Computed values

Crystal; Symmetry; Theory; Heat of formation [eV per atom]
monoclinic Zr3Ti2Al3; C2; DFT-PBEsol; -0.3